Within HSE06, tetragonal Mg2MoPt3 (space group P4/mmm) is found to have an average volume per atom of 15.3 Å3/atom.

orthorhombic Mo5Ir (space group Cmmm) was studied in r2SCAN, where its average volume per atom equals 15.5 Å3/atom.